First-principles data

interstitial H near the interface of SiO2 on Si0.75Ge0.25(110) strained to Si, 0.1 Å into the Si0.75Ge0.25 from interface 2, bonded to 1 O at charge +1, bonded to 1 Si at charge -1 | hybrid DFT (HSE06) (remark: one site in one model; a metastable level; this method missed its lab check) | transition level above valence band of Si0.75Ge0.25 (0/-1) 0.23 eV | transition level below conduction band of Si0.75Ge0.25 (0/-1) 0.66 eV | transition level above valence band of amorphous SiO2 (0/-1) 4.10 eV | transition level below conduction band of amorphous SiO2 (0/-1) 3.37 eV